Calculated properties

Compound, Case, Functional, Remark, Electric quadrupole coupling constant C_Q of the ²H nucleus [MHz], EFG asymmetry parameter η
amorphous InGaZnO_x (In/Ga/Zn molar ratio 1/4/1), "H atom (neighbours Zn at 1.71 Å (which has 3 O), Zn at 1.79 Å (4 O), In at 2.32 Å (5 O); nearest O at 2.61 and 2.64 Å) at an O vacancy holding one H (charge +1; as H on metal; the missing O was bonded to 1 In, 1 Ga and 2 Zn; nearest metals Zn at 1.9 Å, Zn at 1.9 Å, In at 2.2 Å, Ga at 2.5 Å and Ga at 3.6 Å)", r2SCAN, "such values missed their lab check, which had only other elements; a learned potential made the glass", -0.038, 0.40
a-Ga2O3, "H atom (neighbours Ga at 1.57 Å (which has 3 O), Ga at 1.85 Å (4 O); nearest O at 2.28 and 2.29 Å) at interstitial H (charge -1; as H on metal; nearest metals Ga at 1.6 Å, Ga at 1.8 Å, Ga at 2.8 Å, Ga at 2.8 Å and Ga at 3.0 Å)", r2SCAN, "such values missed their lab check, which had only other elements; a learned potential made the glass; usually not the lowest form at this charge; includes a lasting rearrangement of the glass", 0.090, 0.22
amorphous In-Zn oxide (In:Zn = 1:1), "H atom (of a hydroxyl; nearest O at 0.980 and 1.82 Å; its O has Zn at 1.93 Å (which has 4 O), Zn at 1.94 Å (4 O)) at interstitial H (charge -1; as a hydroxyl; nearest metals Zn at 2.5 Å, Zn at 2.6 Å, Zn at 2.7 Å, In at 2.9 Å and Zn at 3.2 Å)", r2SCAN, "such values missed their lab check, which had only other elements; a learned potential made the glass; it may ionize in a larger cell; metals trap two of the electrons, and in HSE06 such forms are almost never as stable as charge +1", 0.243, 0.08
amorphous InGaZnO_x (In/Ga/Zn molar ratio 2/3/1), "H atom (neighbours In at 1.96 Å (which has 5 O), In at 2.02 Å (4 O); nearest O at 2.55 and 2.64 Å) at interstitial H (charge -1; as H on metal; nearest metals In at 2.0 Å, In at 2.0 Å, Ga at 2.6 Å, Zn at 3.2 Å and In at 3.3 Å)", HSE06 on r2SCAN geometries, "such values missed their lab check, which had only other elements; a learned potential made the glass; usually not the lowest form at this charge", 0.048, 0.13
amorphous Ga-Zn mixed oxide with a molar Ga-to-Zn ratio of 1:2, "H atom (of a hydroxyl; nearest O at 1.011 and 1.56 Å; its O has Ga at 1.90 Å (which has 4 O), Zn at 2.04 Å (4 O), Zn at 2.26 Å (5 O)) at interstitial H (charge +1; as a hydroxyl; nearest metals Zn at 2.3 Å, Zn at 2.5 Å, Ga at 2.6 Å, Zn at 2.8 Å and Zn at 2.9 Å)", LAK on r2SCAN geometries, "such values missed their lab check, which had only other elements; a learned potential made the glass", 0.162, 0.05
amorphous InGaZnO_x (In/Ga/Zn molar ratio 1/3/2), "H atom (neighbours In at 1.84 Å (which has 4 O), In at 2.29 Å (5 O); nearest O at 2.47 and 2.47 Å) at interstitial H (charge -1; as H on metal; nearest metals In at 1.8 Å, In at 2.3 Å, Ga at 2.4 Å, Ga at 2.7 Å and Ga at 3.1 Å)", LAK on r2SCAN geometries, "such values missed their lab check, which had only other elements; a learned potential made the glass; usually not the lowest form at this charge; includes a lasting rearrangement of the glass", 0.050, 0.21
amorphous In-Zn mixed oxide with a molar In-to-Zn ratio of 1:5, "H atom (neighbours Zn at 1.66 Å (which has 3 O), Zn at 1.68 Å (3 O); nearest O at 2.60 and 2.76 Å) at interstitial H (charge -1; as H on metal; nearest metals Zn at 1.7 Å, Zn at 1.7 Å, Zn at 2.9 Å, Zn at 3.1 Å and Zn at 3.2 Å)", HSE06 on r2SCAN geometries, "such values missed their lab check, which had only other elements; a learned potential made the glass; usually not the lowest form at this charge", 0.059, 0.56
amorphous In-Zn oxide (In:Zn = 2:1), "H atom (of a hydroxyl; nearest O at 0.988 and 1.77 Å; its O has In at 2.25 Å (which has 6 O), In at 2.26 Å (5 O), In at 2.39 Å (6 O)) at interstitial H (charge -1; as a hydroxyl; nearest metals In at 2.6 Å, In at 2.8 Å, In at 2.8 Å, In at 2.8 Å and In at 3.2 Å)", LAK on r2SCAN geometries, "such values missed their lab check, which had only other elements; a learned potential made the glass; it may ionize in a larger cell; metals trap two of the electrons, and in HSE06 such forms are almost never as stable as charge +1; includes a lasting rearrangement of the glass", 0.221, 0.02
amorphous InGaZnO_x (In/Ga/Zn molar ratio 5/1/6), "H atom (of a hydroxyl; nearest O at 0.984 and 1.92 Å; its O has Zn at 2.01 Å (which has 4 O), In at 2.21 Å (6 O), In at 2.22 Å (6 O)) at interstitial H (charge +1; as a hydroxyl; nearest metals Zn at 2.4 Å, Ga at 2.5 Å, In at 2.7 Å, In at 2.7 Å and In at 3.0 Å)", LAK on r2SCAN geometries, "such values missed their lab check, which had only other elements; a learned potential made the glass; includes a lasting rearrangement of the glass", 0.237, 0.02
amorphous Ga-Zn mixed oxide with a molar Ga-to-Zn ratio of 1:1, "H atom (neighbours Ga at 1.56 Å (which has 3 O), Ga at 1.99 Å (3 O); nearest O at 2.52 and 2.61 Å) at an O vacancy holding one H (charge -1; as H on metal; the missing O was bonded to 2 Ga and 1 Zn; nearest metals Ga at 1.7 Å, Ga at 2.0 Å, Zn at 2.2 Å, Ga at 3.6 Å and Ga at 3.6 Å)", HSE06 on r2SCAN geometries, "such values missed their lab check, which had only other elements; a learned potential made the glass; metals trap two of the electrons", 0.079, 0.20
amorphous In-Ga mixed oxide with a molar In-to-Ga ratio of 3:1, "H atom (neighbours Ga at 1.69 Å (which has 4 O), In at 2.30 Å (5 O), In at 2.32 Å (5 O); nearest O at 2.66 and 2.72 Å) at an O vacancy holding one H (charge +1; as H on metal; the missing O was bonded to 3 In and 1 Ga; nearest metals Ga at 1.8 Å, In at 2.2 Å, In at 2.3 Å, In at 2.8 Å and Ga at 3.4 Å)", HSE06 on r2SCAN geometries, "such values missed their lab check, which had only other elements; a learned potential made the glass", 0.052, 0.33
amorphous InGaZnO_x (In/Ga/Zn molar ratio 5/1/3), "H atom (neighbours Zn at 1.70 Å (which has 3 O), In at 1.94 Å (6 O); nearest O at 2.61 and 2.73 Å) at an O vacancy holding one H (charge +1; as H on metal; the missing O was bonded to 2 In and 2 Zn; nearest metals In at 1.9 Å, Zn at 2.0 Å, Zn at 2.4 Å, In at 2.6 Å and Ga at 3.5 Å)", HSE06 on r2SCAN geometries, "such values missed their lab check, which had only other elements; a learned potential made the glass", 0.065, 0.10
amorphous InGaZnO_x (In/Ga/Zn molar ratio 3/1/1), "H atom (neighbours Zn at 1.72 Å (which has 4 O), In at 1.76 Å (4 O); nearest O at 2.22 and 2.64 Å) at interstitial H (charge -1; as H on metal; nearest metals Zn at 1.7 Å, In at 1.8 Å, Zn at 2.8 Å, Ga at 3.1 Å and In at 3.2 Å)", LAK on r2SCAN geometries, "such values missed their lab check, which had only other elements; a learned potential made the glass; usually not the lowest form at this charge", 0.070, 0.32
amorphous Ga-Zn mixed oxide with a molar Ga-to-Zn ratio of 5:1, "H atom (neighbours Ga at 1.60 Å (which has 3 O); nearest O at 2.41 and 2.46 Å) at an O vacancy holding one H (charge -1; as H on metal; the missing O was bonded to 3 Ga; nearest metals Ga at 1.5 Å, Ga at 1.5 Å, Ga at 1.8 Å, Ga at 3.3 Å and Ga at 3.5 Å)", HSE06 on r2SCAN geometries, "such values missed their lab check, which had only other elements; a learned potential made the glass; metals trap two of the electrons", 0.073, 0.15
amorphous In-Ga-Zn oxide (In:Ga:Zn = 3:2:1), "H atom (of a hydroxyl; nearest O at 0.995 and 1.76 Å; its O has Ga at 1.86 Å (which has 4 O), In at 2.19 Å (6 O)) at interstitial H (charge +1; as a hydroxyl; nearest metals Ga at 2.5 Å, In at 2.7 Å, Zn at 2.8 Å, Ga at 3.1 Å and In at 3.1 Å)", HSE06 on r2SCAN geometries, "such values missed their lab check, which had only other elements; a learned potential made the glass; includes a lasting rearrangement of the glass", 0.209, 0.07
amorphous In-Zn mixed oxide with a molar In-to-Zn ratio of 5:1, "H atom (neighbours In at 1.80 Å (which has 4 O), In at 2.04 Å (5 O); nearest O at 2.51 and 2.78 Å) at an O vacancy holding two H (charge 0; as two H on metals; the missing O was bonded to 2 In and 1 Zn; nearest metals Zn at 2.0 Å, In at 2.2 Å, In at 2.5 Å, Zn at 2.7 Å and In at 3.5 Å)", HSE06 on r2SCAN geometries, "such values missed their lab check, which had only other elements; a learned potential made the glass; includes a lasting rearrangement of the glass", 0.076, 0.06